With PBEsol on HSE06 geometries, we obtain for Ga on Al's site next to Y on Al's site in alpha-Al2O3 in R-3c (charge +1, spin 1/2, about C1 symmetry, nucleus: Al with 6 O at 1.83 to 1.95 Å, 1.93 Å from the atom with the most spin) (remark: the isotropic part lacks core polarization) an isotropic ²⁷Al hyperfine coupling a of -12.0 MHz and an axial ²⁷Al hyperfine coupling b (A∥ = a + 2b) of 0.88 MHz.